Computed values

[rev-vdW-DF2//r2SCAN+rVV10] reconstructed fluorinated monoclinic HfO2(-111) surface bearing F, after replacement of 4.6 O atoms per nm² with 2 F each, reaction O(surface) + F2(g) → 2 F(surface) + 1/2 O2(g), simulation cell with a 1.31 nm² cross-section parallel to the surface (remark: not checked against measurements; a rebuilt layer, which a real surface needn't reach): coverage-averaged reaction energy, 0 → this coverage = -4.17 eV
[RPBE] two layers of pseudomorphic Nb on W(110) (remark: the added element's arrangement is assumed): work function φ = 4.50 eV
[HSE06 ΔSCF on r2SCAN geometries] zinc-blende AlAs, O_As center, charge -1, atom: Al with 1 O at 1.98 Å, 3 As at 2.62 to 2.86 Å and 1 Al at 2.75 Å, 2.0 Å from the defect (remark: such values missed their lab check, which had only other elements): binding-energy shift of the Al 2p photoemission peak from its position in the defect-free material = 0.12 eV
[harmonic transition-state theory on r2SCAN+rVV10//rev-vdW-DF2] the reaction IrCl(CO)2* → IrCl(CO)* + CO* on Ir(111) precovered with 3.9 CO per nm², 1.03 nm² cell (remark: the same calculation in rev-vdW-DF2 missed its lab check on clean surfaces' barriers; the barrier may be too high, as the path starts above the reactants' lowest state): log10 of the forward rate constant in s⁻¹ at 200 °C = 8.3, log10 of the forward rate constant in s⁻¹ at 300 °C = 9.1, log10 of the forward rate constant in s⁻¹ at 400 °C = 9.6, log10 of the reverse rate coefficient in s⁻¹ per surface site at 300 °C, for unit coverages of the reacting species = 7.4
[RPBE//r2SCAN+rVV10] Br-covered NiAl(110) at a coverage of 4.3 Br atoms/nm², starting from the clean surface, reaction 1/2 Br2(g) → Br(surface), simulation cell with a 0.92 nm² cross-section parallel to the surface (remark: r2SCAN+rVV10 missed its lab check): coverage-averaged reaction energy, 0 → this coverage = -1.23 eV, ΔEr averaged over the coverage interval starting at 1.1 nm⁻² and ending at this coverage = -1.24 eV
[rev-vdW-DF2] cyclo[C(CO)CCHCHCH] adsorbed on Pt(111) (remark: this method missed its lab check): ΔE_form with H2O, CH4 and H2 gases as the energy reference = 7.08 eV
[r2SCAN+rVV10] amorphous Ta2O5, reaction Ta-O + NH3 → Ta-NH2 + H-O of one molecule with one Ta-O bond, at one 2.02 Å bond picked as typical, with the attacked Ta bonded to 6 O, and the leaving O to 2 Ta at an angle of 167° to the bond, with the molecule beside it, before it reacts (remark: a learned potential made the glass; other bonds change too): r(Ta_attacked–O_leaving) = 2.01 Å, distance of the molecule's nitrogen atom from the attacked tantalum atom = 3.97 Å, distance between the N of the molecule and the transferred H = 1.02 Å, O(leaving)–H(transferred) distance = 4.06 Å
[r2SCAN] an O vacancy holding one H in amorphous Ga-Zn oxide (Ga:Zn = 2:1), charge -1, with H bonded to Zn at 1.75 Å, Ga at 1.82 Å, Zn at 2.19 Å, and 2.32 Å from the nearest O (remark: a learned potential made the glass; this method's wavenumbers just missed their lab check): maximum harmonic vibrational wavenumber of H = 1300 cm-1, Bader charge on H = -0.49 e
[a collision-limit estimate on ωB97M(2)//PBE0-D3(BJ)] gas-phase reaction Ga(iPr-fmd)3 → Ga(iPr-fmd)2 + iPr-fmd, iPr-fmd: N,N'-diisopropylformamidinato (remark: not checked against measurements): log10(k∞,max/s⁻¹) at 200 °C = -18.3, log10(k∞,max/s⁻¹) at 300 °C = -11.2, log10(k∞,max/s⁻¹) at 400 °C = -6.2
[r2SCAN+rVV10//rev-vdW-DF2] the reaction CH3CCH* → CH3CC* + H* on Al-terminated Al3Ta(110) (remark: the same calculation in rev-vdW-DF2 missed its lab check): transition-state energy relative to the adsorbed reactant = 1.32 eV, ETS relative to the gas-phase reactant = -0.43 eV
[r2SCAN+rVV10] clean Mo(110) surface, reaction benzotriazole → C6H4N3* + H* (by C-H scission), cell footprint 1.12 nm²: transition-state Bader charge of the reacting Mo atom = 0.27 e, transition-state Bader charge of the reacting C atom = -0.37 e, transition-state Bader charge of the reacting H atom = -0.12 e
[HSE06] diamond cubic Si (space group Fd-3m), (Al_Si–C_i) defect complex, most stable configuration of each charge state: lowest principal value of the elastic dipole tensor for q = -1, EF = E_VBM (positive = expansive) = -4.4 eV, middle eigenvalue of the elastic dipole tensor, charge state -1, EF at the valence band maximum (positive for lattice expansion) = 7.7 eV, P1 in the -1 charge state for EF = Ev (elastic dipole principal values ordered P1 ≥ P2 ≥ P3, positive for dilatation of the crystal) = 18.5 eV
[PBE0-D3(BJ)//ωB97X-D3(BJ)] reaction AsHF(g) + e⁻ → AsH⁺(g) + F(g) + 2e⁻ (remark: not checked against measurements): thermochemical threshold at 0 K = 13.77 eV
[r2SCAN + Boltzmann transport with a constant mean free path] ZrRhSn (space group P-62c), r2SCAN-relaxed structure (remark: this method missed its lab check; so anisotropic that a polycrystal's value can lie far from the mean): normal Hall coefficient at 295 K (low field along a, negative for n-type conduction) = -9.00 ×10⁻¹⁰ m³/C, initial slope dρ_H/dB of the ordinary Hall resistivity at 295 K for B ∥ c (negative if electron-like) = -20.0 ×10⁻¹⁰ m³/C, orientationally averaged weak-field ordinary Hall coefficient at 295 K = -12.7 ×10⁻¹⁰ m³/C
[CCSD(T)//ωB97X-D3(BJ)] SbF → Sb + F (gas phase) (remark: not checked against measurements): BDE(0 K) = 4.08 eV
[r2SCAN on HSE06 geometries] beta-Si3N4, Fe_i center, charge -2, spin 1, about Cs symmetry, nucleus: Si with 4 N at 1.80 to 1.82 Å and 1 Fe at 2.42 Å, 2.42 Å from the atom with the most spin: net unpaired spin inside the atomic Voronoi polyhedron = -0.044 electrons